Simulation summary

CH3N(C)CHCH(O)N(CH3)CH3 adsorbed on Co(0001); rev-vdW-DF2; d(C_ads–Co_surf), shortest 1.83 angstrom; d(N_ads–Co_surf), shortest 2.14 angstrom; d(O_ads–Co_surf), shortest 1.89 angstrom; largest C-N bond length inside the adsorbate 1.52 angstrom; C–C bond length in the adsorbate 1.54 angstrom; d(C–O) in the adsorbate 1.37 angstrom